Calculations on a single Cl adatom on Rh(111) with GGA-PBEsol yield a d_min(adatom–Rh) at the lowest-energy adsorption site of 2.39 Å, an adatom z coordinate at its ground-state site, with the clean surface's topmost atom at z = 0 of 1.82 Å, a Bader charge at the most stable site of -0.35 e, an adatom local spin magnetic moment, magnitude, by Hirshfeld analysis at the energetically most favorable site of 0.00 Bohr magnetons and an energy of the hcp hollow relative to the fcc hollow of 0.094 eV.